At the rev-vdW-DF2 level, P(CH3)3 adsorbed on Al/Cu-terminated θ-CuAl2(101) (remark: this method missed its lab check on binding energies) shows a harmonic free energy of adsorption at 10 Pa (200 °C) of 0.03 eV, a harmonic free energy of adsorption at 10 Pa (300 °C) of 0.28 eV and a harmonic free energy of adsorption at 10 Pa (400 °C) of 0.52 eV.

At the rev-vdW-DF2//r2SCAN+rVV10 level, the ligand transfer F* + GaCl3 → Cl* + GaFCl2, which hands Cl to a top Mg atom (originally bonded to 5 F) on MgF2 surface with (110) orientation (1.58 nm² cell) (remark: not checked against measurements) shows an adsorption energy before reaction (negative if bound) of -1.39 eV.

At the r2SCAN+rVV10 level, the etch step CH3F(g) → CH3 (on 1 As) + F (on 1 In) (CH3F breaking its C-F bond) on uncovered InAs (110) crystal face (1.57 nm² cell) (remark: not checked against measurements) shows an activation barrier (from the adsorbed state) of 0.67 eV, a transition-state energy (relative to the separated reactants) of 0.22 eV and a reverse barrier of 1.47 eV.

At the r2SCAN+rVV10//rev-vdW-DF2 level, the reaction Hf(N(CH3)2)4(NH)* → Hf(HN(CH3)2)(N(CH3)2)3N* on Hf/N-terminated HfN(100) (remark: this method puts whole depositions too far uphill) shows a reaction energy (each species adsorbed separately) of 0.81 eV.

According to r2SCAN-D4//ωB97X-D3(BJ), the gas-phase insertion HfI4 + GeH2 → Hf(GeH2I)I3 (remark: the same calculation in ωB97M-V missed its lab check on transition metals' reaction enthalpies; the bond is only partly broken in the product) has a reaction enthalpy at 298 K of -126.3 kJ/mol.

According to DFT (PBEsol), C1 Si1 (space group No. 216) (in uniaxial strain normal to (100), lateral lattice held) has a true tensile stress (at 1.2% tensile strain) of 4.67 GPa, a true tensile stress (at 3% tensile strain) of 11.5 GPa, a true tensile stress (at 6% tensile strain) of 22.5 GPa, a true tensile stress (at 9% tensile strain) of 33.0 GPa, a true tensile stress (at 12% tensile strain) of 42.8 GPa and a true tensile stress (at 15% tensile strain) of 51.9 GPa.

At the DD-PBE0 on HSE06 geometries level, O on N's site next to Ti on Al's site in wurtzite AlN (space group P63mc) (charge -1, spin 3/2, about C1 symmetry, nucleus: Al with 4 N at 1.85 to 1.90 Å, 5.23 Å from the atom with the most spin) (remark: the isotropic part lacks core polarization) shows an isotropic ²⁷Al hyperfine coupling a of 16.3 MHz and an axial ²⁷Al hyperfine coupling b (A∥ = a + 2b) of 0.80 MHz.

According to RPBE//r2SCAN+rVV10, In0.5Ga0.5As(110) + 12.3 Cl/nm² (adsorbed on the bare surface) (1.46 nm² cell) (remark: a rebuilt layer, which a real surface needn't reach; r2SCAN+rVV10 missed its lab check on level shifts; the alloy is an ordered stand-in) has a shift of the vacuum level from the unmodified surface (against the potential deep in the slab) of 1.59 eV.